Simulation summary

Within DFT (PBEsol), Zn at the coherent twin boundary of a Σ3 (111)[11̄0] symmetric tilt bicrystal of fcc Cu (segregant areal density 1.51 nm^-2) (remark: the same calculation in r2SCAN missed its lab check; the solute's site lies off the boundary plane) is found to have a segregation energy from its most stable site in bulk Cu (negative if bound) (most stable site) of -0.01 eV.